Simulation summary

trigonal MoVC (space group P3m1) / r2SCAN / interband ε2 (3 eV) 22 / interband ε2 (5 eV) 10
tetragonal Ir3Ni5 (space group P4/mmm) / r2SCAN / plasma frequency 5.97 eV / rms Fermi velocity 3.69 ×10⁵ m/s / resistivity times mean free path 6.31 ×10⁻¹⁶ Ω m² / lowest plasma frequency 5.17 eV / highest plasma frequency 6.34 eV / resistivity times mean free path along best axis 5.52 ×10⁻¹⁶ Ω m²
triclinic C6H18Cl2CoN18O4 (space group P1) / r²SCAN+rVV10 / field gradient Vzz (Co) -11.0 ×10²¹ V/m² / field gradient's asymmetry (Co) 0.17 / quadrupole coupling size (Co) 112 MHz / highest NQR line (Co) 24.0 MHz
tetragonal Pd3IrSc4 (space group P4/mmm) / r2SCAN / width of hyperbolic range 0.00 eV / mean interband ε2 from 800 to 2500 nm 21
LaScPd2 (space group R-3m) / r2SCAN / interband ε2 (3 eV) 11 / interband ε2 (5 eV) 8.1
tetragonal Zn3PtCa2Ge4 (space group P-4m2) / r2SCAN / formation energy -0.46 eV per atom
hexagonal SnPt2Sb (space group P-6m2) / r2SCAN / permittivity at 633 nm (ε1) -7.8 / permittivity at 633 nm (ε2) 20
orthorhombic Ga2CaBa (space group Pnma) / r2SCAN / interband ε2 (3 eV) 6.9 / interband ε2 (5 eV) 4.7
MgRh3B (space group Pm-3m) / r2SCAN / elastic constant (C11) 414 GPa / elastic constant (C12) 85.9 GPa / elastic constant (C44) 78.1 GPa
La3ScMg (space group C2/m) / r2SCAN / magnetisation 0.015 T / spin polarisation at Fermi level 9 %
KGaS2 (space group C2/c) / r²SCAN shifted to the HSE06 gap / onset of direct absorption at 1 per μm 3.99 eV / calculated onset above band gap 0.16 eV / onset of direct absorption at 10 per μm 4.53 eV / direct absorption at 589 nm 0.00 per μm / efficiency of an ideal solar cell 0.5 μm thick by direct absorption 0.0 %
trigonal PtNiTe2 (space group P3m1) / r²SCAN+rVV10 / states at the Fermi level 0.60 per eV per atom